Au4GaSnSb2(100) surface (No. 139), 11.2 Å film
functional: r²SCAN
DOS within ~0.2 eV of EF: 0.425 states/eV per atom

NiIn2 (Fddd), (010) surface, 9.4 Å film
functional: PBEsol
DOS within ~0.2 eV of EF: 0.482 states/eV per atom

HfTiS2Se2 (No. 6), free-standing 2D crystal, 2 layers
functional: LDA
DOS within ~0.2 eV of EF: 0.128 states/eV per atom

Ti2Mo(001) surface (No. 139), 4.7 Å film
functional: TM
DOS within ~0.2 eV of EF: 1.412 states/eV per atom

Co2Se3, (0001) film, about 10 Å thick, with Fe for the outermost Co
functional: HSE06
remark: doubtful: the cells may differ in a second way, such as a distortion that only some of them made, so their differences needn't come from the stated change
DOS within ~0.2 eV of EF: 0.208 states/eV per atom

CaRh2B2(010) surface (No. 70), 9.2 Å film
functional: r²SCAN+SOC
DOS within ~0.2 eV of EF: 0.361 states/eV per atom

BaPdZnSb2 (P4/nmm), (110) surface, 9.5 Å film
functional: HSE03+SOC
DOS within ~0.2 eV of EF: 0.311 states/eV per atom

Zr2Fe3Si(10-10) surface (No. 194), 8.5 Å film
functional: HSE06
DOS within ~0.2 eV of EF: 0.447 states/eV per atom
degree of spin polarisation around EF: -16.60 %
maximum local spin moment: 3.271 μB

YCoSn(100) surface (No. 62), 10.8 Å film
functional: r²SCAN+rVV10
DOS within ~0.2 eV of EF: 0.680 states/eV per atom

YRu4P2(001) surface (No. 136), 3.7 Å film
functional: PBEsol
DOS within ~0.2 eV of EF: 1.087 states/eV per atom

PtAuGa2, (110) surface slab, about 9 Å thick (on the ordered crystal's own axes)
functional: PBEsol
DOS within ~0.2 eV of EF: 0.343 states/eV per atom

Sc2GeTe(11-20) surface (No. 160), 9.9 Å film
functional: r²SCAN
DOS within ~0.2 eV of EF: 0.340 states/eV per atom